DFT results

r2SCAN predicts that a neutral vacancy on the rhodium sublattice (V_Rh) in Ga5Co4Rh (space group P4/mmm) (calculated in a cell of 40 atoms) has an electronic DOS in a window of about ±0.4 eV centered on the Fermi energy of 0.450 states/eV per atom, an electron spin polarization in an energy window around EF of 13.92 %, a total magnetization of the cell of 8.077 μB and a maximum spin magnetic moment on a single atom of 0.746 μB.

LDA predicts that a neutral vacancy on the copper sublattice (V_Cu) (site 1 of 4) in Cu7Au5 (space group C2/m) (calculated in a cell of 36 atoms) has an electronic DOS in a window of about ±0.4 eV centered on the Fermi energy of 0.293 states/eV per atom.

SevenNet-0 (machine-learned potential) predicts that a substitutional niobium impurity at the cerium site (Nb_Ce) in ceria (CeO2) (1 out of 8) has a substitutional energy of 2.51 eV.

WC gives a (100) film of Zr2Sn (about 8 Å thick, with Pb for the outermost Sn) an E_vac − EF of 3.84 eV.

r2SCAN+rVV10 predicts that a neutral In vacancy (next to 2 Co and 8 In) in CoIn8 (space group P31m) (27-atom cell) has an electronic DOS in a window of about ±0.4 eV centered on the Fermi energy of 0.525 states/eV per atom.

HSE06 gives the (10-10) face of GaIn2La3 (space group P-3m1) (thickness t = 18.8 Å) (remark: doubtful: it includes the strain energy of another functional's geometry) a surface energy per unit area of 0.91 J/m².

r2SCAN+D3(BJ)-ATM+SOC predicts that the (001) face of Cu3Ag (space group Imma) (thickness t = 14.8 Å) (remark: doubtful: it includes the strain energy of another functional's geometry) has a surface energy per unit area of 1.36 J/m².

HISS gives Co5Rh4 (space group I4/mmm) an electronic DOS in a window of about ±0.2 eV centered on the Fermi energy of 0.332 states/eV per atom, an electron spin polarization in an energy window around EF of -47.11 % and a maximum spin magnetic moment on a single atom of 2.140 μB.